Calculated properties

Fe3P2Ti2 in No. 160
functional: PBEsol
hole mass (harmonic mean over directions): 0.632 m_e
shear modulus (Hill average): 119.2 GPa
Young's modulus (Hill average): 305.6 GPa
elastic constant C11: 400.6 GPa
elastic constant C12: 149.3 GPa

Bi6Ca4O13 in No. 38
functional: TASK
hole mass (harmonic mean over directions): 1.297 m_e

Be4CdTe5 in No. 119
functional: TM
hole mass (harmonic mean over directions): 0.342 m_e

Ca4O13Sc6 in No. 217
functional: HSE12s
remark: doubtful
hole mass (harmonic mean over directions): 7.945 m_e

AsS2Sb3Se4 in No. 8
functional: r²SCAN+D3(BJ)
remark: doubtful
hole mass (harmonic mean over directions): 0.399 m_e

SnTe5Zn4 in No. 44
functional: PBEsol
remark: doubtful
hole mass (harmonic mean over directions): 0.485 m_e

InGaSSe2 in Cc
functional: r2SCAN
hole mass (harmonic mean over directions): 0.519 m_e
highest zone-centre vibration of the computed cell: 371.7 cm⁻¹
energy of mixing from In2SSe2 and Ga2SSe2 in the I41md structure: -2.972 meV/atom

AsBrCaSr in No. 160
functional: mBEEF
hole mass (harmonic mean over directions): 0.796 m_e

AlBa2O6Ta in No. 123
functional: HISS
remark: doubtful
hole mass (harmonic mean over directions): 1.426 m_e

LaYTa2O8 in P2
functional: MGGAC
hole mass (harmonic mean over directions): 2.157 m_e

CdIn4P4S in No. 160
functional: TASK
hole mass (harmonic mean over directions): 0.271 m_e

AlGa2NP2 in No. 44
functional: r2SCAN
hole mass (harmonic mean over directions): 0.278 m_e

AlGa3NP3 in No. 160
functional: N12
remark: doubtful: the gap is so narrow that the bands may be inverted
hole mass (harmonic mean over directions): 0.261 m_e

As2BaS8Ti in No. 147
functional: r2SCAN
hole mass (harmonic mean over directions): 1.100 m_e

AlCuSTe in No. 24
functional: LDA
hole mass (harmonic mean over directions): 0.311 m_e

GaLiPdZr in No. 216
functional: TPSS
hole mass (harmonic mean over directions): 0.700 m_e

Ga2O6Sr3 in No. 139
functional: r²SCAN+rVV10
hole mass (harmonic mean over directions): 1.115 m_e

S4SnTi in No. 17
functional: PBEsol
hole mass (harmonic mean over directions): 1.583 m_e
shear modulus (Hill average): 8.77 GPa
Young's modulus (Hill average): 21.71 GPa
Poisson's ratio (Hill average): 0.237
longitudinal speed of sound in a polycrystal: 2.823 km/s

Rb2K2HgP2 in R-3m
functional: BLYP
hole mass (harmonic mean over directions): 1.919 m_e

AuBr3Fr4 in No. 65
functional: r2SCAN
hole mass (harmonic mean over directions): 1.722 m_e

MgPSbSi in No. 24
functional: LDA+SOC
hole mass (harmonic mean over directions): 0.218 m_e

CaN6 in P21/m
functional: HSEsol+SOC
hole mass (harmonic mean over directions): 2.611 m_e
highest zone-centre vibration of the computed cell: 2343 cm⁻¹

CuInMn2S4 in No. 121
functional: PBEsol+U
hole mass (harmonic mean over directions): 0.702 m_e
largest spin moment on one atom: 4.467 μB

ordered LiI0.25Cl0.25Br0.5 in No. 82
functional: TASK
remark: doubtful
hole mass (harmonic mean over directions): 2.143 m_e

AgBiO8W2 in No. 82
functional: TASK
remark: doubtful
hole mass (harmonic mean over directions): 8.101 m_e

LiBeP in F-43m
functional: r²SCAN+D3(BJ)
hole mass (harmonic mean over directions): 0.271 m_e

GaInSSe2TeZn in No. 1
functional: PBEsol
hole mass (harmonic mean over directions): 0.264 m_e
shear modulus (Hill average): 20.45 GPa
Young's modulus (Hill average): 51.79 GPa
highest zone-centre vibration of the computed cell: 315.0 cm⁻¹
energy of mixing from ZnInGaSe3Te and ZnInGaS3Te in the P1 structure: 1.644 meV/atom
Poisson's ratio (Hill average): 0.266

Al5InP6 in No. 146
functional: r2SCAN
hole mass (harmonic mean over directions): 0.428 m_e

ordered Lu2Se2.5S0.5 in No. 6
functional: LMBJ
hole mass (harmonic mean over directions): 1.121 m_e

ordered W0.25Mo0.75S2 in No. 187
functional: r²SCAN+D3(BJ)
hole mass (harmonic mean over directions): 0.748 m_e

Al2BaSe4 in No. 40
functional: TASK
hole mass (harmonic mean over directions): 0.715 m_e

CuMgZnAlS4 in I-4
functional: optB88-vdW
hole mass (harmonic mean over directions): 0.955 m_e